Calculated properties

r2SCAN predicts that the (10-11) surface of LaBiO3 in R-3 (10.2 Å film) has a surface energy γ of 0.75 J/m^2.
PET-OMat-S (machine-learned potential) predicts that a (010) slab of monoclinic AlCs₆Sb₃ in #11 (film thickness 12.9 Å) has a surface energy γ of 0.17 J/m^2.
PBEsol+SOC gives a (112̄0) slab of trigonal Pu₂O₂S in #164 (film thickness 7.6 Å) a surface energy γ of 1.07 J/m^2.
BEEF-vdW gives a (112̄0) slab of rhombohedral Ti₂CAs in #166 (film thickness 4.8 Å) (remark: doubtful: it includes the strain energy of another functional's geometry) a surface energy γ of 1.90 J/m^2.